First-principles data

rVV10 predicts that carbon dioxide (P42/mnm, No. 136) (at 1.5 GPa) has a mean electron effective mass of 0.74 electron masses.
PBEsol predicts that CsGeO6Cl (P312) (+1.6% uniaxial strain along [11-20], other dimensions held) has a mean electron effective mass of 0.70 electron masses.
rVV10 gives C14H8S2 (P21/c, No. 14) (on the lattice of C14H8Se2) (remark: doubtful) a mean electron effective mass of 2.50 electron masses.
GLLB-SC gives Si5 Sn1 (C222, No. 21) a mean electron effective mass of 0.29 electron masses.
r2SCAN predicts that Ba1 O8 S2 Zn1 (P-3, No. 147) has a mean electron effective mass of 0.52 electron masses.
HSEsol predicts that Ag2 Al2 S3 Se1 (C2, No. 5) has a mean electron effective mass of 0.22 electron masses.
PBEsol predicts that brannerite-type zinc metavanadate (+3% biaxial strain in the (010) plane, other dimensions held) has a mean electron effective mass of 1.79 electron masses.
PBEsol predicts that InAl4As4Sb (R3m) (-0.5% biaxial strain in the (0001) plane) has a mean electron effective mass of 0.08 electron masses.